Computed values

## Ge2STe (P21/m), (110) surface, 13.1 Å film
HSEsol+SOC results
ionization energy: 5.17 eV

## monoclinic MgAgF4 (P21/c, monoclinic), neutral interstitial H, 24 atoms per supercell
mTASK results
N(E) within ~0.4 eV of EF: 0.264 states/eV per atom

## triclinic Pb3CdSSe3 (P1, triclinic), neutral interstitial H, 32-atom cell, μi = μi(pure element)
LDA results
remark: doubtful: it includes the strain energy of another functional's geometry
formation energy: 0.72 eV

## monoclinic Pt7SbS8 (C2, monoclinic), near pair
GFN1-xTB (tight binding) results
pair association energy (negative favors association): -0.216 eV

## tetragonal ZrPdAg (P4/nmm, tetragonal), W on the Zr site, on 1 of 8 sublattice sites
r²SCAN+SOC results
N(E) within ~0.4 eV of EF: 0.448 states/eV per atom

## BaAg2F12 (P-4m2)
r²SCAN+D3(BJ) results
mean atomic volume: 16.2 Å^3/atom

## monoclinic ScTi5Co6 (C2/m, monoclinic), Hf on the Ti site (site 2 of 3), on 1 of 10 sublattice sites
r2SCAN results
a-axis length: 7.428 angstrom
length of lattice vector b: 12.86 angstrom
unit-cell parameter c: 4.284 angstrom
mean dopant–neighbour distance over the 8 closest atoms: 2.653 angstrom
atomic volume change ΔΩ/Ω0: 1.669 %

## orthorhombic strontium digermanide, neutral Ge-site vacancy (site 2 of 3), 24 atoms per supercell
PBEsol results
remark: doubtful: the moment doesn't fit the electron count, so bands are partly filled on this k-mesh
net magnetic moment of the simulation cell (spin only): 0.625 Bohr magnetons
max. atomic spin moment ms: 0.062 Bohr magnetons

## cubic NaO2 (sodium hyperoxide) (Pa-3, cubic), (110) facet, d_slab = 7.7 Å
PBEsol results
ionization energy: 3.71 eV

## Ti6RhNi5 (C2/m), (100) surface, 19.1 Å film
MACE-MPA-0 (machine-learned potential) results
surface energy γ: 1.83 J/m2

## CdZnSeTe (Pm), P substituting for Te (next to 1 Cd and 3 Zn), 1 in 8
HSE06 results
remark: doubtful: it includes the strain energy of another functional's geometry
substitution energy E_sub: 2.01 eV

## Au4InSi (P-1)
r2SCAN results
remark: doubtful: it includes the strain energy of another functional's geometry
formation energy per atom: -0.04 eV per atom

## orthorhombic HfNi2Ru4Zn (Amm2, orthorhombic)
MACE-MPA-0 (machine-learned potential) results
VRH shear modulus G: 55.16 GPa
modulus of elasticity (Hill average): 149.2 GPa
highest zone-center phonon frequency of the computed cell: 201.9 cm⁻¹
excess enthalpy over a mechanical mixture of P-6m2 HfNi6Zn and P-6m2 HfRu6Zn: 26.86 meV/atom
ν_VRH: 0.353
polycrystalline P-wave velocity: 4.634 km s⁻¹

## monoclinic HfZr2TiN4 (C2/m, monoclinic), neutral N-site vacancy (next to 1 Hf, 2 Ti and 3 Zr), 32-atom cell, μi = μi(pure element)
optPBE-vdW results
remark: doubtful: it includes the strain energy of another functional's geometry
formation energy: 3.26 eV

## Sr3Cu4Al2 (C2/m), Ba substituting for Sr (15-fold site), 1 in 9
r²SCAN+SOC results
remark: doubtful: it includes the strain energy of another functional's geometry
substitution energy E_sub: 0.23 eV

## ThRu4P12 (Im-3), neutral Ru vacancy, 34-atom cell, from the pure elements
GAM results
remark: doubtful: it includes the strain energy of another functional's geometry
formation energy: 5.07 eV

## tetragonal RhPtNiAl3 (P4mm, tetragonal)
r2SCAN results
a-axis length: 2.938 angstrom
unit-cell parameter c: 9.128 angstrom

## chalcopyrite cadmium silicon diphosphide, Ru on the Cd site, on 1 of 8 sublattice sites
HSE06 results
remark: doubtful: it includes the strain energy of another functional's geometry
substitution energy E_sub: 1.50 eV

## Mg3Se2Te (Cm)
SevenNet-0 (machine-learned potential) results
bulk modulus K: 40 GPa

## monoclinic Pt3Ni5 (C2/m, monoclinic), Pd on the Pt site (site 2 of 2), on 1 of 9 sublattice sites
r2SCAN results
N(E) within ~0.4 eV of EF: 0.965 states/eV per atom
spin polarisation in the vicinity of the Fermi level: -58.20 %
net magnetic moment of the simulation cell (spin only): 14.69 Bohr magnetons
max. atomic spin moment ms: 0.943 Bohr magnetons

## NaLuSO (Fdd2)
HSE06 results
remark: doubtful: the cell's symmetry or starting geometry may have kept it from a lower structure
excess enthalpy over a mechanical mixture of I41/amd NaLuO2 and I41/amd NaLuS2: 202.2 meV/atom

## tetragonal LaYAuZn(110) (P4mm, tetragonal), d_slab = 7.7 Å
vdW-DF-C09 results
remark: doubtful
N(E) within ~0.2 eV of EF: 0.960 states/eV per atom

## Ga4BAs4Sb (R3m), neutral B vacancy, 40-atom cell, from the pure elements
vdW-DF2 results
formation energy: -0.92 eV

## cubic TiNb2Mo(110) (F-43m, cubic), d_slab = 9.1 Å
PBEsol results
surface energy γ: 2.31 J/m2

## rhombohedral Zn14MgSi13O42 (R3, rhombohedral)
r2SCAN results
a-axis length: 12.65 angstrom
unit-cell parameter c: 13.72 angstrom

## tetragonal CaPd2PAs (I4mm, tetragonal), Sn on the As site, on 1 of 9 sublattice sites
SevenNet-l3i5 (machine-learned potential) results
substitution energy E_sub: 0.39 eV

## tetragonal W4Mo5 (I4/mmm, tetragonal)
r²SCAN+SOC results
N(E) within ~0.4 eV of EF: 0.512 states/eV per atom

## stannite Cu2ZnGeS4 (I-42m), Fe substituting for Ge, 1 in 4
PBEsol results
net magnetic moment of the simulation cell (spin only): 3.924 Bohr magnetons
max. atomic spin moment ms: 3.031 Bohr magnetons

## orthorhombic ScPd4Au (Cmmm, orthorhombic)
r2SCAN results
mean atomic volume: 15.9 Å^3/atom

## triclinic MoPt7N16 (P-1, triclinic), two widely spaced dopants
PBEsol results
remark: doubtful
pair association energy (negative favors association): -0.024 eV

## monoclinic Ag2SbF8(010) (C2/m, monoclinic), d_slab = 7.7 Å
r2SCAN results
average nearest-neighbor distance: 2.006 angstrom
film thickness t from the outermost nuclear positions: 6.510 angstrom
min. internuclear distance: 1.871 angstrom

## monoclinic Li2BaSiSTeSe2 (Cm, monoclinic)
PET-OMat-S (machine-learned potential) results
VRH shear modulus G: 14.82 GPa
modulus of elasticity (Hill average): 38.33 GPa
highest zone-center phonon frequency of the computed cell: 479.1 cm⁻¹
excess enthalpy over a mechanical mixture of Cm Li2BaSiSSe3 and Cm Li2BaSiSTe3: 4.971 meV/atom
ν_VRH: 0.293
polycrystalline P-wave velocity: 3.620 km s⁻¹